Calculated properties

Crystal, Case, Theory, Remark, Result
180° domain wall on the (100) plane of Pca2_1 ZrO2, "tetragonal pattern retained, polar layers in registry, εa = 0% and εb = +3% normal to the polar axis", r2SCAN+rVV10, -, "⟨d(Zr)⟩ in the domain interior 2.175 Å; mean bond length of Zr at the wall 2.172 Å; ⟨d(Zr)⟩, saddle point of wall motion 2.186 Å"
rutile TiO2/ZrO2 (100) superlattice, "1 and 1 cation planes in turn, stress-free, space group Cmc21", r2SCAN+rVV10, not checked against measurements, average Zr–ligand bond length 2.088 Å; d_min of Zr bonds 2.073 Å; effective coordination number of Zr 6; maximum Zr displacement from the ideal position 0.06 Å; average Ti–ligand bond length 1.922 Å; d_min of Ti bonds 1.808 Å